DFT-LDA gives IrRuSc2 (Fm-3m, cubic) a ΔHf of -0.84 eV per atom. PET-OMAD-S (machine-learned potential) gives CGeSi4 (P3m1, trigonal) a ΔHf of 0.27 eV per atom. r2SCAN meta-GGA gives CaBa2B2O6 (C2/m, monoclinic) a ΔHf of -3.10 eV per atom. r2SCAN meta-GGA predicts that FeHfS2 (P-31m, trigonal) (remark: not the ground state) has a ΔHf of -0.98 eV per atom. DFT (PBEsol) gives CdCu2GeSe2S2 (P1, triclinic) a ΔHf of -0.37 eV per atom. DFT (PBEsol) predicts that Al3ZnZr2 (R-3m, rhombohedral) has a ΔHf of -0.53 eV per atom. DFT (PBEsol) predicts that BiLu3O3 (C2/m, monoclinic) has a ΔHf of -2.77 eV per atom. r2SCAN meta-GGA predicts that CuAuHf (P4/nmm, tetragonal) has a ΔHf of -0.33 eV per atom. MS1 predicts that La4SnP (P4/mmm) has a ΔHf of -0.75 eV per atom. PET-OMat-S (machine-learned potential) gives Pd2Cd3 (P-3m1) a ΔHf of -0.31 eV per atom. DFT-LDA predicts that V2TiSiC4 (Pmm2, orthorhombic) has a ΔHf of 0.09 eV per atom. DFT-LDA gives SnCuZr2 (P4/mmm, tetragonal) a ΔHf of -0.35 eV per atom. r2SCAN meta-GGA predicts that ErKPo2 (P63/mmc, hexagonal) has a ΔHf of -1.26 eV per atom. optB88-vdW predicts that HfZrCGe (P-6m2) has a ΔHf of -0.92 eV per atom. rMS-RPBEl predicts that InAl3AsBi3 (R3m, rhombohedral) (remark: doubtful: it includes the strain energy of another functional's geometry) has a ΔHf of -0.01 eV per atom. r2SCAN meta-GGA gives Ta2PtCu3 (R-3m) a ΔHf of -0.08 eV per atom. HSE06 hybrid DFT predicts that ScLa4 (R-3m, rhombohedral) has a ΔHf of 0.05 eV per atom. HSE06 hybrid DFT predicts that CaIrAl4Si2 (P4/mmm) has a ΔHf of -0.61 eV per atom. rev-vdW-DF2 gives Mo2TiZrSi4 (Pm, monoclinic) (remark: doubtful: it includes the strain energy of another functional's geometry) a ΔHf of -0.46 eV per atom. PET-MAD-S 1.6 (machine-learned potential) predicts that Al2RuTi3N2 (P3m1, trigonal) has a ΔHf of -0.96 eV per atom. AM05 predicts that Rh2Sb (Fm-3m) (remark: doubtful: it includes the strain energy of another functional's geometry) has a ΔHf of -0.27 eV per atom. DFT (PBEsol) gives Mo4Ti3Ta (Pmmm, orthorhombic) a ΔHf of -0.08 eV per atom. DFT-LDA predicts that Al3AgCu2O6 (C2/m, monoclinic) has a ΔHf of -2.32 eV per atom. DFT (PBEsol) predicts that B5PAs3Sb (R3m, rhombohedral) has a ΔHf of 0.03 eV per atom. OFR2 predicts that Ga3Al2N4As (R3m) has a ΔHf of -0.76 eV per atom. r2SCAN meta-GGA gives PtAg7 (Fm-3m, cubic) a ΔHf of -0.03 eV per atom. HSE06 hybrid DFT predicts that Ga2IrRuLa (I-4m2, tetragonal) has a ΔHf of -0.74 eV per atom. r2SCAN+rVV10 gives Zn5S3SeTe (R3m, rhombohedral) (remark: doubtful: it includes the strain energy of another functional's geometry) a ΔHf of -0.84 eV per atom. MS-PBEl predicts that Hf4P (Pm-3m, cubic) has a ΔHf of -0.19 eV per atom. DFT-LDA predicts that Zr2MoSe3Te3 (Cm, monoclinic) (remark: not the ground state; doubtful: it includes the strain energy of another functional's geometry) has a ΔHf of -0.76 eV per atom. DFT-LDA predicts that Cd3Mg2S4Te (R3m, rhombohedral) (remark: doubtful: it includes the strain energy of another functional's geometry) has a ΔHf of -0.84 eV per atom. LAK gives Ti3Zn2Ge (P4/mmm) (remark: doubtful) a ΔHf of -0.25 eV per atom.